C12H10Br2ZnN2O4 (space group P-1) was studied in vdW-DF-C09 (remark: doubtful), where its hole effective mass m_h* harmonically averaged over directions equals 0.993 m₀. Ga5FeY (space group P4/mmm) was studied in PET-OMat-S (machine-learned potential), where its softest optical mode frequency at q = 0 (negative if unstable) equals 78.51 cm⁻¹. Within rev-vdW-DF2, SnGa5Ba5 (space group P-6m2) (+2.4% biaxial strain in the (0001) plane) is found to have an average DOS within approximately ±0.4 eV of the Fermi level of 0.418 states/eV per atom. Within MACE-MPA-0 (machine-learned potential), AlIn3P2Sb2 (space group P-4m2) (remark: without LO-TO splitting) is found to have an ω_max(Γ) of 343 cm⁻¹. Within r2SCAN, CrTiNbN3 (space group P3m1) (+2.25% biaxial strain in the (10-10) plane) is found to have a total magnetic moment per atom of 0.42 μB/atom. Mo2S2SeTe (space group P3m1) (-1% biaxial strain in the (0001) plane) was studied in r²SCAN+D3(BJ), where its perpendicular strain ε_⊥ along the (0001) normal equals 0.415 %. GaInNi2Fe4 (space group P-4m2) was studied in MACE-MPA-0 (machine-learned potential), where its cell volume per atom equals 13.0 Å³/atom. Ag2YSb (space group P63/mmc) was studied in PBEsol, where its formation energy per atom equals -0.46 eV atom⁻¹. Within r²SCAN+rVV10, NbMo3SSe7 (space group P3m1) (-0.8% biaxial strain in the (0001) plane) is found to have a lattice parameter a of 3.301 Å, a c lattice constant of 25.96 Å, a mass per unit volume of 6.544 g/cc, an average distance from each atom to its closest neighbor of 2.520 Å, a distance from niobium to the closest atom in its first coordination shell of 2.567 Å and a maximum first-shell Nb–neighbour separation r_max of 2.568 Å. Within r²SCAN-L, NiMnSeS (space group Pmm2) (-1% uniaxial strain along [010]) is found to have an average DOS within approximately ±0.2 eV of the Fermi level of 0.523 states/eV per atom and a ⟨v_F⟩ of 3.133 10⁵ m/s. In5Te6 (space group C2/m) was studied in LDA, where its average DOS within approximately ±0.4 eV of the Fermi level equals 0.317 states/eV per atom. Within SCAN, Na4TeO5 (space group I4) (+1% biaxial strain in the (110) plane, other dimensions held) is found to have an electron effective mass of 0.48 m₀.